Simulation summary

compound	case	method	remark	log10 of the forward rate constant in s⁻¹ (200 °C)	log10 of the forward rate constant in s⁻¹ (300 °C)	log10 of the forward rate constant in s⁻¹ (400 °C)
Ir(c-CCHCHCHCH)(CO)₂* → Ir(CO)₂* + c-CCHCHCHCH* on Ir(211)	-	harmonic transition-state theory on r²SCAN+rVV10//rev-vdW-DF2	the same calculation in rev-vdW-DF2 missed its lab check on barriers; an adsorbate's ring lies on the surface, and has nearly left its metal; no saddle, and the path may rise further	7.5	8.3	9.0
reaction Mo(Cp)* → Mo* + (Cp)* on Mo(110)	-	harmonic transition-state theory on RPBE//rev-vdW-DF2	an adsorbate's ring lies on the surface, and has nearly left its metal	11.4	11.6	11.8
splitting of CCHCHCHCCHCHC* into CHCHCHC* and CCHCHC* on the (111) face of rhodium with preadsorbed oxygen at 6.0 × 10¹⁴ cm⁻²	1.01 nm² cell	harmonic transition-state theory on r²SCAN+rVV10//rev-vdW-DF2	the same calculation in rev-vdW-DF2 missed its lab check on clean surfaces' barriers; the layer rearranges into a higher form than its reference, and a lower one may exist; the slab's lower magnetic state isn't used	0.9	3.0	4.6
reaction Ru(EtCp)2* → Ru(EtCp)* + (EtCp)* on Ru(0001) precovered with 3.8 CO per nm²	1.59 nm² cell	harmonic transition-state theory on r²SCAN+rVV10//rev-vdW-DF2	the same calculation in rev-vdW-DF2 missed its lab check on clean surfaces' barriers; the saddle is mainly another motion than the bond's breaking; may be too fast, as any rise to the separated fragments isn't counted	0.2	2.3	3.9